Calculated properties

Q: What does r2SCAN+rVV10 give for layered hexagonal AlN alloyed with Sr and Si (8.33% and 8.33% of the cation sublattice, respectively), flat layers imposed (stress-free, one quasi-random Al40Sr4Si4N48 cell)?
A: The cell volume per cation is 20.80 Å^3 and the c/a ratio is 1.265.

Task: estimate the r²SCAN result for a Zn atom (neighbours O at 1.98, 1.98 and 1.99 Å; H at 1.59 Å; nearest metal Zn at 2.95 Å; 1.59 Å from the defect) at an O vacancy holding one H (charge -1; as H on metal; the missing O was bonded to 1 Ga and 2 Zn; nearest metals Zn at 1.4 Å, Ga at 1.8 Å, Zn at 2.0 Å, Zn at 3.4 Å and In at 3.6 Å) in a-In–Ga–Zn–O with cation ratio In:Ga:Zn = 1:1:4 (remark: not checked against measurements; a learned potential made the glass; it may ionize in a larger cell; metals trap two of the electrons, and in HSE06 such forms are almost never as stable as charge +1; without the cell's charged background, about 0.2 eV higher per unit of positive charge; with the core hole its sign may differ).
Answer: initial-state chemical shift of the Zn 1s binding energy from its mean in the defect-free film -0.04 eV and defect-induced initial-state shift in the Zn 1s binding energy of the same atom 0.39 eV

Task: estimate the rev-vdW-DF2//r2SCAN+rVV10 result for the etch step (*O)3Si(OH) + H2O(g) + H2O(g) → (*O)2Si(OH)2 + *OH + H2O(g) (H2O breaking the Si-O back bond, with a second H2O as the proton's relay) on low-cristobalite SiO2(101) with 4.9 NH2 per square nanometre (1.63 nm² cell) (remark: not checked against measurements; the surface is metastable, as it has a lower form).
Answer: energy of co-adsorption of both molecules prior to reaction (exothermic negative) -1.09 eV, ΣE(isolated products) − ΣE(isolated reactants) 0.58 eV, ΔEr for the most favorable site identified (isolated reactants → isolated products) -0.05 eV and ΔE_rxn from isolated reactants to adsorbed products (before desorption) 0.21 eV

Task: estimate the r2SCAN+rVV10 result for initially bare tetragonal SrTiO3(001), TiO2-ended, after replacing 0.8 O per nm² by S (1.21 nm² cell) (remark: a rebuilt layer, which a real surface needn't reach; from a provisional projection).
Answer: initial mean ICOHP of intact Ti–O backbonds, surface Ti later bonded to 1 added S -4.92 eV

Q: What does r2SCAN with half a core hole give for an O atom (neighbours Ga at 1.83 Å (which has 4 O), Ga at 1.94 Å (5 O), Ga at 2.09 Å (5 O); 1.63 Å from the defect) at an O vacancy (charge +2; the missing O was bonded to 3 Ga; nearest metals Ga at 1.9 Å, Ga at 1.9 Å, Ga at 2.0 Å, Ga at 3.1 Å and Ga at 3.2 Å) in Ga2O3 with an amorphous structure (1 eV broadening, energy scale calibrated to ZnO's measured peak) (remark: such values missed their lab check; a learned potential made the glass)?
A: The oxygen K-edge XAS onset (0.25 Mb cross-section threshold) is 533.01 eV, the O K-edge absorption centroid position in the 528–548 eV window is 539.00 eV, the energy position of peak 1 of 2 in the O K-edge X-ray absorption near-edge structure is 534.9 eV and the position of the 2nd of 2 oxygen K-edge absorption peaks is 543.8 eV.

Task: estimate the r2SCAN on r2SCAN+rVV10 geometries result for a surface Mo atom (bonded to 10 Mo, and to W and 2 Cl of the adsorbate; 0.1 Å above the adsorbate-free surface's top heavy atom) beside intact adsorbed WOCl4 on clean Mo(110) (coverage 0.89 per nm²) (remark: partly dissociated, with a bond stretched by over 18%; at best metastable, as a reacted form is lower).
Answer: Bader effective charge of molybdenum in the ground state 0.22 e and Bader charge on core-ionised Mo, counting the hole's positive charge -0.22 e

Task: estimate the binary-encounter-Bethe (BEB) theory on Hartree-Fock orbitals with an ωB97M-V threshold result for gaseous BrF5 (name: bromine pentafluoride) (remark: this method missed its lab check).
Answer: peak total electron-impact ionisation cross-section 7.46 Å²

Task: estimate the r²SCAN result for C on O's site next to Ti on Hf's site in HfZrO4 (Pc) (polar orthorhombic phase, Hf and Zr in alternate (001) planes, charge +2, on the O site with 2 Hf at 2.04 to 2.13 Å and 1 Zr at 2.17 Å) (remark: such values missed their lab check, which had only other elements).
Answer: ΔEB(Hf 4f) w.r.t. perfect bulk (initial-state approx., 1 atom, 2.8 Å from defect center) 0.03 eV, ΔEB(Zr 3d) w.r.t. perfect bulk (initial-state approx., 1 atom, 3.0 Å from defect center) 0.43 eV, ΔEB(Zr 3d) w.r.t. perfect bulk (initial-state approx., 1 atom, 3.2 Å from defect center) 0.44 eV and ΔEB(Zr 3d) w.r.t. perfect bulk (initial-state approx., 1 atom, 3.7 Å from defect center) 0.47 eV

Q: What does r2SCAN+rVV10 give for 1L MoS2, adsorbed hydrogen at an areal density of 5.7 atoms/nm² (1.40 nm² cell) (remark: a rebuilt layer, which a real surface needn't reach; its electronic state is in doubt)?
A: The E_HOMO of the slab (vs. vacuum level) is -5.04 eV and the conduction band edge position of the slab vs. vacuum is -4.57 eV.

Task: estimate the r²SCAN result for the Ni(i) defect in TiSi (Pnma).
Answer: net Bader charge of nickel -1.02 e, Ni site moment, m(Ni) 0 Bohr magnetons, relaxation volume ΔV_rel 13.5 Å^3, shortest Ni-Ti interatomic distance 2.26 angstrom and shortest Ni-Si interatomic distance 2.30 angstrom

Q: What does G0W0@ωB97X-D3(BJ)//ωB97X-D3(BJ) give for gaseous ZrF2(NMe2)2 (name: bis(dimethylamido)difluorozirconium) (remark: not checked against measurements)?
A: The vertical ionization energy from occupied level 7 (counted from the HOMO, degenerate levels as one) is 13.8 eV, the vertical ionization energy from occupied level 8 (counted from the HOMO, degenerate levels as one) is 14.0 eV, the vertical ionization energy from occupied level 9 (counted from the HOMO, degenerate levels as one) is 14.1 eV, the vertical ionization energy from occupied level 10 (counted from the HOMO, degenerate levels as one) is 14.2 eV, the vertical ionization energy from occupied level 11 (counted from the HOMO, degenerate levels as one) is 14.6 eV and the vertical ionization energy from occupied level 12 (counted from the HOMO, degenerate levels as one) is 15.4 eV.

Task: estimate the HISS result for N_O with added H near the a-SiO2/a-InGaZnO4 interface (6.5 Å into the amorphous InGaZnO4 from interface 1) (remark: one site in one model; a metastable level in HSE06; the same calculation in HSE06 missed its lab check).
Answer: E(+1/0) − EV, with EV of amorphous InGaZnO4 1.54 eV

Task: estimate the HSE06-D3(BJ)//r2SCAN+rVV10 result for the reaction GaCl2* → GaCl* + Cl* (decomposition of an adsorbed fragment; the group's Cl moves to a surface N atom that is two bonds from its site, and its Ga atom bonds to a surface Ga atom that is three or more bonds from its site) at two bonded surface atoms (Ga-H and N-GaCl2) on otherwise clean GaN(10-10) surface (1.32 nm² cell) (remark: r2SCAN+rVV10 missed its lab check on barriers; a higher saddle may lie on the way; a spin crossing wasn't calculated; the surface rearranged as it relaxed).
Answer: activation energy 3.06 eV and Ea,rev 0.65 eV

Q: What does HSE06 give for interstitial O in amorphous In-Ga-Zn oxide (In:Ga:Zn = 10:1:1) (at a site where it rests at charge 0 as a peroxide ion, with O bonded to In at 2.17 Å, In at 2.21 Å, and O bonded to In at 2.16 Å, In at 2.24 Å) (remark: a learned potential made the glass; not checked against measurements, and a related check on crystals missed; a single hole may be bound too weakly; one site in one model; includes a lasting rearrangement of the glass)?
A: The correlation energy U is -1.15 eV.

Task: estimate the HSE06 result for the P(C)–V(C) complex in 4H-SiC (on the hexagonal site of C and the quasi-cubic site of C, net spin 1 μB at charge +2 and 0 μB at charge +1, in a metastable form at charge +2).
Answer: (+2/+1) CTL above the VBM 0.96 eV and (+2/+1) CTL below the CBM 2.18 eV

Task: estimate the HSE06+D3(BJ)//r2SCAN+rVV10 result for a single Pb adatom on a WS2 monolayer (remark: the same calculation in r2SCAN+rVV10 missed its lab check on metal adatoms).
Answer: adsorption energy relative to the free atom (negative = bound) -1.165 eV

Q: What does LAK on r2SCAN geometries give for an O atom (neighbours Zn at 1.96 Å (which has 4 O), Zn at 2.01 Å (5 O), Zn at 2.06 Å (5 O), In at 2.11 Å (4 O); 2.49 Å from the defect) at interstitial H (charge -1; as H on metal; nearest metals Zn at 1.7 Å, In at 1.9 Å, Zn at 2.7 Å, Zn at 2.8 Å and Zn at 3.0 Å) in a-In-Zn-O (cation ratio In:Zn = 1:5) (remark: such values missed their lab check; a learned potential made the glass; usually not the lowest form at this charge; includes a lasting rearrangement of the glass)?
A: The ¹⁷O quadrupole coupling C_Q (eQV_zz/h) is 3.49 MHz and the quadrupole asymmetry parameter η is 0.69.

Task: estimate the RPBE//rev-vdW-DF2 result for AlCl3 adsorbed on the Al/Co-terminated (110) surface of CoAl precovered with Al at 14.3 nm⁻² (0.91 nm² cell) (remark: the same calculation in rev-vdW-DF2 missed its lab check on clean surfaces).
Answer: ΔE_ads (negative for stable adsorption) -1.62 eV

Q: What does transition-state theory on r2SCAN+rVV10 give for Bi/Ag(100), single adatom at a close-packed step (remark: this method missed its lab check on barriers)?
A: The per-path rate constant for interlayer hopping down the step at 25 °C is 7e-07 s⁻¹, the per-path rate constant for interlayer hopping down the step at 100 °C is 0.0035 s⁻¹, the per-path rate constant for interlayer hopping down the step at 250 °C is 59 s⁻¹ and the per-path rate constant for interlayer hopping down the step at 400 °C is 13000 s⁻¹.

Task: estimate the r²SCAN result for the C(O) defect in hexagonal La2O3 (net spin 0 μB at charge +6 and 1 μB at charge +5, in a metastable form at charge +5) (remark: it has rearranged away from the named sites; one charge is never the lowest (negative U); an unsure charge correction; one vibration describes it poorly; from an extrapolated curve; such barriers missed their lab check, and real ones can be far lower).
Answer: height of the crossing point above the initial-state minimum in the configuration coordinate diagram, electron capture at q = +6 0.29 eV

Task: estimate the r2SCAN+rVV10 result for the band of the S-H stretch of hydrogen-bonded SH2 bonded to Zn (the higher in wavenumber of 2 such; one mode per cell) at the reacting site after the step S-H* + SiMe3(NMe2) → S-SiMe3* + HNMe2 on zinc-blende ZnS(110), with one H2S for each top Zn, a third of them split into SH and H (1.2 nm² cell) (remark: the product may have lower forms).
Answer: mean internuclear distance r of the bonds taking part in the stretch 1.391 angstrom, longitudinal interatomic force constant (Cartesian IFC) of the bond 16.5 eV/Å² and hydrogen-to-sulfur distance in the hydrogen bond 2.26 angstrom

Q: What does binary-encounter-Bethe (BEB) theory on G0W0 levels//ωB97X-D3(BJ) give for gaseous GaF3(SMe2) (name: (dimethyl sulfide)trifluorogallium) (remark: not checked against measurements)?
A: The ⟨σ_ion v⟩ for Maxwellian electrons at kT_e = 2 eV is 1.1e-16 m³/s, the ⟨σ_ion v⟩ for Maxwellian electrons at kT_e = 3 eV is 1.3e-15 m³/s, the ⟨σ_ion v⟩ for Maxwellian electrons at kT_e = 5 eV is 1.2e-14 m³/s and the ⟨σ_ion v⟩ for Maxwellian electrons at kT_e = 10 eV is 8e-14 m³/s.

Task: estimate the PBEsol result for the Si(Al) defect in AlSb (charge -1, Si relaxed off the site, like an interstitial beside a vacancy) (remark: from a small supercell, whose images affect the defect strongly).
Answer: interatomic distance from Si to each of its 3 nearest Sb among the neighbours of Si and of its original site 2.65 angstrom, k_stretch(Si–Sb) for the 3 nearest Sb neighbouring Si or its starting site 4.9 eV/Å², interatomic distance from Si to each of its 2 nearest Al among the neighbours of Si and of its original site 3.09 angstrom, k_stretch(Si–Al) for the 2 nearest Al neighbouring Si or its starting site 0.5 eV/Å², 3rd shortest Si–Al distance, counting neighbors of Si and of its unrelaxed position 3.11 angstrom and stretching constant k(Si–Al) for the 3rd nearest Al among atoms neighboring Si or its starting site 0.5 eV/Å²

Q: What does harmonic transition-state theory on RPBE//rev-vdW-DF2 give for the reaction N2H4* → 2 NH2* on Rh(111) precovered with 2.5 Me-amd per nm² (1.57 nm² cell, Me-amd: N,N'-dimethylacetamidinate)?
A: The 200 °C forward rate constant, log10(k/s⁻¹) is 4.9, the 300 °C forward rate constant, log10(k/s⁻¹) is 6.2, the 400 °C forward rate constant, log10(k/s⁻¹) is 7.2 and the log10 of the site-normalized backward rate constant in s⁻¹ at unit coverages, 300 °C is -5.0.

Task: estimate the PBEsol on HSE06 geometries result for Mg on Al's site next to Mg on Al's site in α-Al2O3 (R-3c) (charge +1, spin 3/2, about C1 symmetry, nucleus: Mg with 6 O at 1.90 to 2.28 Å, part of the defect, 2.01 Å from the atom with the most spin) (remark: the ground state is unsure).
Answer: ²⁵Mg quadrupolar coupling constant CQ -6.07 MHz and atomic spin population (Voronoi partitioning) 0.004 electrons

Q: What does PBE0-D3(BJ)//ωB97X-D3(BJ) give for the gas-phase oxidative addition of CH3OH to Ru(CH2CHCHCH2)(CO)2 to form RuH(CH2CHCHCH2)(CH3O)(CO)2 (remark: the same calculation in ωB97M-V missed its lab check on activation energies; part of the path wasn't followed, so the barrier may be higher)?
A: The activation enthalpy at 298 K relative to the separated reactants on the singlet surface is 88.4 kJ/mol.

Q: What does HISS + one-dimensional multiphonon theory with HSE06 coupling give for the N(i)–O(i) complex in Si (net spin 1 μB at charge 0 and 0 μB at charge -1) (remark: one charge is never the lowest (negative U); such values missed their lab check badly, and real capture can be far faster)?
A: The σn(T = 300 K) for direct multiphonon capture of an electron at a defect of charge 0 is 6.5e-15 cm².

Q: What does r²SCAN give for an In atom (with a share of the trapped electrons; neighbours O at 2.12 and 2.16 Å; H at 1.82 Å; nearest metal In at 2.86 Å; 1.44 Å from the defect) at an O vacancy holding one H (charge -1; as H on metal; the missing O was bonded to 3 In; nearest metals In at 1.4 Å, In at 2.2 Å, In at 2.6 Å, In at 3.6 Å and Ga at 3.8 Å) in amorphous In-Ga-Zn oxide (In:Ga:Zn = 4:1:1) (remark: such values missed their lab check, which had only other elements; a learned potential made the glass; metals trap two of the electrons, and in HSE06 such forms are almost never as stable as charge +1; includes a lasting rearrangement of the glass)?
A: The C_Q(¹¹⁵In) is -304 MHz and the quadrupole asymmetry parameter η is 0.70.

Q: What does ωB97M-V/C-PCM//B3LYP-D4 give for the aqueous cleavage of the In-O bond of InCl2(H2O)-OIn(OH)2(H2O) (a cluster model of In2O3) by water (3 further explicit waters, in pure water, hydrolysis) (remark: this method missed its lab check; includes the metal's uptake of water; the metal may hold too few waters; forms with a further bridge, which can be much lower, were left out)?
A: The Gibbs free energy of association of the separated reactants into the reactant complex at 25 °C is -81.8 kJ/mol, the Gibbs energy of the activated complex for indium–oxygen bond rupture minus that of the isolated reactants at 25 °C is -45.0 kJ/mol and the relative free energy of the product complex (PC) at 25 °C, with the sum of the isolated reactants set to zero is -58.9 kJ/mol.

Task: estimate the LAK ΔSCF on r2SCAN geometries result for an O atom (bonded to 1 Al at 1.90 Å and 2 Hf at 2.00 to 2.12 Å; 2.7 Å from the defect's centre; 1.9 Å into the monoclinic HfO2(001) from the electrode's outer plane) at a Ti vacancy (in the electrode's outer plane) in a stack of m-HfO2(001) between two Ti3AlC(001) contacts (remark: atoms' shifts narrowly missed their lab check; one small model of the interface; atoms move off their sites; the stack's own moments are left out).
Answer: ΔEB(O 1s) relative to the same atom in the defect-free system 0.31 eV

Q: What does LDA give for Sc-doped monoclinic Hf0.25Zr0.75O2 (P21/c) with Sc on 12.5% of cation sites and charge-compensating vacancies on 3.12% of O sites (stress-free, one quasi-random Zr21Hf7Sc4O62 cell) (remark: not checked against measurements)?
A: The smallest pseudocubic lattice constant is 5.093 angstrom, the intermediate edge length of the pseudocubic cell is 5.145 angstrom and the largest of the three pseudocubic cell lengths is 5.232 angstrom.

Q: What does PBEsol on r2SCAN geometries give for vacancy-assisted cobalt migration in MoSi2 (I4/mmm) (on Mo's site, paired with a vacancy of Mo) (remark: not checked against measurements; may not be converged with the cell's size)?
A: The binding energy of the solute–vacancy pair (positive values mean binding) is 0.17 eV.